reaction TiCpCl3* → TiCpCl2* + Cl* on Al-terminated Al3Ti(110) precovered with 5.0 C2H5 per nm², periodic surface cell of 1.4 square nanometres | rev-vdW-DF2 (remark: the program warned about an electronic state; the layer rearranges into a higher form than its reference, and a lower one may exist) | length of the breaking Ti-Cl bond in the transition state 3.11 Å | TS imaginary mode frequency with a frozen slab (absolute value) 59 cm-1 | E_ZPE(TS) − E_ZPE(IS) -0.03 eV
TiCl4* → TiCl3* + Cl* on Si-terminated C54-TiSi2(111) with preadsorbed CH3 at 8.8 nm⁻², periodic surface cell of 1.36 square nanometres | rev-vdW-DF2 (remark: the surface itself rearranges; may include a further rebuilding of the surface) | length of the breaking Ti-Cl bond in the transition state 3.06 Å | TS imaginary mode frequency with a frozen slab (absolute value) 108 cm-1 | q_Bader(ads) at the TS -0.71 e | E_ZPE(TS) − E_ZPE(IS) -0.02 eV